According to PBEsol, the band of the bend of SiH bonded to three Si (2 modes per cell) at the reacting site after the step SiHCl3(g) → SiCl3* + H* (at the two atoms of one dimer (bare Si and bare Si)) on clean Si(001)-(2×1) surface (2.4 nm² cell) (remark: the product may have lower forms) has an intensity-weighted band centre (harmonic) of 579 cm⁻¹.
At the rev-vdW-DF2 level, the band of the O-H stretch of weakly hydrogen-bonded OH bonded to Si (one mode per cell) at the reacting site after the step O-MoCl4* + H2O → O-MoCl3(OH)* + HCl (earlier: MoCl5 binds at O-H and loses Cl as HCl) on OH-terminated α-cristobalite SiO2(101) with 4.9 single Si-OH groups per nm² (1.6 nm² cell) (remark: such values missed their lab check in r2SCAN+rVV10; the product may have lower forms) shows a harmonic frequency ω of 3433 cm⁻¹.